Simulation summary

- Pb2ZrTiO6 in Cm, No. 8, under biaxial strain of -4.5% in the (010) plane, other dimensions fixed: PBEsol lowest optical phonon frequency at Γ (imaginary shown as negative) 37.92 1/cm